{"formula": "bare Mo(110)", "case": "H2O adsorbed on a full inhibitor layer of trimethoxy(propyl)silane (bound by Si(nPr)(OMe)3 → SiC5H13O2* + CH2O* + ½ H2; 2.0 per nm²), 1.54 nm² cell", "xc": "r2SCAN+rVV10", "nearest-neighbor distance from the molecule's O to surface Mo [Å]": 2.30, "nearest-neighbor distance from the molecule's H to surface O [Å]": 1.78, "largest relative O–H bond length change (elongation) in the adsorbed molecule [%]": 3, "Bader net charge of the adsorbate [e]": -0.02}